La4NS3Cl3 (P63mc), Si substituting for N, 1 in 4 | DFT-r2SCAN | net magnetic moment of the simulation cell (spin only) 1 μ_B | max. atomic spin moment ms 0.383 μ_B
Li3PS4 (Pmn21), I substituting for S (site 2 of 3), 1 in 16 | rMS-RPBEl | net magnetic moment of the simulation cell (spin only) 1 μ_B | max. atomic spin moment ms 0.261 μ_B
ordered Mg₀.₂₅Hg₀.₁₂₅Zn₀.₆₂₅S (P3m1), neutral Va_Zn center (site 3 of 5), 64-atom supercell | vdW-DF (remark: doubtful: the moment doesn't fit the electron count, so bands are partly filled on this k-mesh) | net magnetic moment of the simulation cell (spin only) 1.762 μ_B | max. atomic spin moment ms 0.379 μ_B
TiCo₂Al₂ (I4/mmm), Nb_Ti center, 1 out of 5 | PBEsol+SOC | net magnetic moment of the simulation cell (spin only) 12.94 μ_B | max. atomic spin moment ms 1.295 μ_B | largest magnitude of the atomic orbital moment μL 0.045 μ_B
gallium(II) sulfide (R3̄m), Al_S center, 1 out of 26 | rVV10 | net magnetic moment of the simulation cell (spin only) 1 μ_B | max. atomic spin moment ms 0.132 μ_B
CaMnF₆ (Fm3̄m), Na_Ca center, 1 out of 4 | DFT-r2SCAN | net magnetic moment of the simulation cell (spin only) 11 μ_B | max. atomic spin moment ms 2.754 μ_B
RbMnO2 (P-1), neutral O vacancy (site 6 of 6), 24-atom cell | r2SCAN+rVV10 (remark: not the ground state; doubtful: a missing or small moment may come from starting with too little spin, or none) | net magnetic moment of the simulation cell (spin only) 24 μ_B | max. atomic spin moment ms 3.544 μ_B
AgInTe2 (I-42d), Rh substituting for Ag, 1 in 10 | DFT-PBEsol (remark: doubtful) | net magnetic moment of the simulation cell (spin only) 0.498 μ_B | max. atomic spin moment ms 0.227 μ_B
spinel nickel germanate, Pb_Ge center, 1 out of 4 | PBEsol+U | net magnetic moment of the simulation cell (spin only) 16 μ_B | max. atomic spin moment ms 1.790 μ_B
ordered In₀.₇₅Al₀.₂₅As (Amm2), neutral Va_As center (next to 2 Al and 2 In), 32-atom supercell | DFT (LDA) (remark: doubtful) | net magnetic moment of the simulation cell (spin only) 0.001 μ_B | max. atomic spin moment ms 0.000 μ_B
MnFe₂Al (I4/mmm), Au_Fe center, 1 out of 16 | DFT-PBEsol (remark: doubtful: the moment doesn't fit the electron count, so bands are partly filled on this k-mesh) | net magnetic moment of the simulation cell (spin only) 2.07 μ_B | max. atomic spin moment ms 2.418 μ_B
UNiO4 (Imma), neutral O vacancy (next to 2 Ni and 1 U), 24-atom cell | DFT-PBEsol (remark: doubtful: the moment doesn't fit the electron count, so bands are partly filled on this k-mesh) | net magnetic moment of the simulation cell (spin only) 2.667 μ_B | max. atomic spin moment ms 1.333 μ_B
Sr₄MnSnO₈ (P4/mmm), P_O center (next to 1 Sn), 1 out of 16 | DFT-r2SCAN (remark: not the ground state) | net magnetic moment of the simulation cell (spin only) 5 μ_B | max. atomic spin moment ms 2.710 μ_B
Rb₂LiAsO₄ (Cmc2₁), F_O center (site 3 of 3), 1 out of 24 | DFT (LDA) | net magnetic moment of the simulation cell (spin only) 1 μ_B | max. atomic spin moment ms 0.221 μ_B
Co₃C₂Se₂O₁₀ (C2/m), neutral Va_Co center (site 2 of 2), 34-atom supercell | DFT-PBEsol (remark: doubtful: the moment doesn't fit the electron count, so bands are partly filled on this k-mesh) | net magnetic moment of the simulation cell (spin only) 9.5 μ_B | max. atomic spin moment ms 2.532 μ_B
Co2B2O5 (P-1), Al substituting for Co (site 2 of 2), 1 in 8 | r2SCAN+rVV10 | net magnetic moment of the simulation cell (spin only) 20 μ_B | max. atomic spin moment ms 2.634 μ_B